When Fe on Ti's site in anatase TiO2 in I41/amd (charge -1, spin 5/2, about D2d symmetry, nucleus: Fe with 6 O at 1.98 to 2.04 Å, part of the defect and with the most spin) is calculated with HSE06 (remark: transition-metal guests' couplings missed their lab check; the orbital term is left out, and may be large), the ⁵⁷Fe isotropic HFC constant is -20.9 MHz and the ⁵⁷Fe dipolar hyperfine parameter A_dip (A∥ = A_iso + 2A_dip) is -0.03 MHz.
When the Fe_{i} defect in alpha-Al2O3 in R-3c (charge 0, spin 1, about S6 symmetry, nucleus: Fe with 2 Al at 2.13 Å and 6 O at 2.13 Å, part of the defect and with the most spin) is calculated with HSE06 (remark: transition-metal guests' couplings missed their lab check; the orbital term is left out, and may be large), the ⁵⁷Fe isotropic HFC constant is -31.9 MHz and the ⁵⁷Fe dipolar hyperfine parameter A_dip (A∥ = A_iso + 2A_dip) is -3.80 MHz.
We ran HSE06 on the Fe_{Si} defect in β-N4Si3 (charge -1, spin 5/2, about Cs symmetry, nucleus: Fe with 4 N at 1.89 to 1.90 Å, part of the defect and with the most spin) (remark: transition-metal guests' couplings missed their lab check; the orbital term is left out, and may be large) and found that its ⁵⁷Fe isotropic HFC constant is -15.1 MHz and its ⁵⁷Fe dipolar hyperfine parameter A_dip (A∥ = A_iso + 2A_dip) is 0.23 MHz.
We ran DD-PBE0 on HSE06 geometries on Fe on Hf's site in monoclinic HfO2 in P21/c (charge +1, spin 5/2, about C1 symmetry, nucleus: Fe with 6 O at 1.80 to 2.21 Å, part of the defect and with the most spin) (remark: transition-metal guests' couplings missed their lab check; the orbital term is left out, and may be large) and found that its ⁵⁷Fe isotropic HFC constant is -11.2 MHz and its ⁵⁷Fe dipolar hyperfine parameter A_dip (A∥ = A_iso + 2A_dip) is 2.49 MHz.
When the Fe_{In} defect in bixbyite In2O3 in Ia-3 (charge +1, spin 2, on the In site with 6 O at a mean 2.19 Å, about C2 symmetry, nucleus: Fe with 6 O at 1.87 to 2.15 Å, part of the defect and with the most spin) is calculated with r²SCAN on HSE06 geometries (remark: transition-metal guests' couplings missed their lab check; the orbital term is left out, and may be large), the ⁵⁷Fe isotropic HFC constant is -11.6 MHz and the ⁵⁷Fe dipolar hyperfine parameter A_dip (A∥ = A_iso + 2A_dip) is 2.81 MHz.
When Al_{Si}-Fe_{i} in diamond cubic Si (charge 0, spin 3/2, about Cs symmetry, nucleus: Fe with 9 Si at 2.45 to 2.80 Å and 1 Al at 2.46 Å, part of the defect and with the most spin) is calculated with PBEsol on HSE06 geometries (remark: transition-metal guests' couplings missed their lab check; the orbital term is left out, and may be large), the ⁵⁷Fe isotropic HFC constant is -11.3 MHz and the ⁵⁷Fe dipolar hyperfine parameter A_dip (A∥ = A_iso + 2A_dip) is 1.27 MHz.
We ran r²SCAN on HSE06 geometries on the Fe_{i} defect in 4H-CSi in P6_3mc (4H polytype, charge -1, spin 1/2, about C1 symmetry, nucleus: Fe with 4 C at 1.98 to 2.02 Å and 6 Si at 2.19 to 2.27 Å, part of the defect and with the most spin) (remark: transition-metal guests' couplings missed their lab check; the orbital term is left out, and may be large) and found that its ⁵⁷Fe isotropic HFC constant is -10.6 MHz and its ⁵⁷Fe dipolar hyperfine parameter A_dip (A∥ = A_iso + 2A_dip) is 12.7 MHz.
We ran HSE06 on the Fe_{Zr} defect in monoclinic O2Zr in P2_1/c (charge +1, spin 5/2, about C1 symmetry, nucleus: Fe with 6 O at 1.80 to 2.22 Å, part of the defect and with the most spin) (remark: transition-metal guests' couplings missed their lab check; the orbital term is left out, and may be large) and found that its ⁵⁷Fe isotropic HFC constant is -10.5 MHz and its ⁵⁷Fe dipolar hyperfine parameter A_dip (A∥ = A_iso + 2A_dip) is 2.50 MHz.
We ran PBEsol on HSE06 geometries on the Fe_{Hf} defect in HfO4Zr in Pc (polar orthorhombic phase, Hf and Zr in alternate (001) planes, charge 0, spin 3, about C1 symmetry, nucleus: Fe with 6 O at 2.03 to 2.09 Å, part of the defect and with the most spin) (remark: transition-metal guests' couplings missed their lab check; a lower, rearranged state exists; not a gapped ground state in this method; the orbital term is left out, and may be large) and found that its ⁵⁷Fe isotropic HFC constant is -14.2 MHz and its ⁵⁷Fe dipolar hyperfine parameter A_dip (A∥ = A_iso + 2A_dip) is 0.12 MHz.
When the Fe_{Si} defect in sinoite (N2OSi2) (charge 0, spin 2, about C1 symmetry, nucleus: Fe with 1 O at 1.77 Å and 3 N at 1.81 to 1.88 Å, part of the defect and with the most spin) is calculated with DD-PBE0 on HSE06 geometries (remark: transition-metal guests' couplings missed their lab check; the orbital term is left out, and may be large), the ⁵⁷Fe isotropic HFC constant is -15.7 MHz and the ⁵⁷Fe dipolar hyperfine parameter A_dip (A∥ = A_iso + 2A_dip) is 1.96 MHz.
When the Fe_{Si} defect in α-quartz O2Si (charge -2, spin 2, about C2 symmetry, nucleus: Fe with 4 O at 1.95 Å, part of the defect and with the most spin) is calculated with r²SCAN on HSE06 geometries (remark: transition-metal guests' couplings missed their lab check; the orbital term is left out, and may be large), the ⁵⁷Fe isotropic HFC constant is -16.6 MHz and the ⁵⁷Fe dipolar hyperfine parameter A_dip (A∥ = A_iso + 2A_dip) is 5.60 MHz.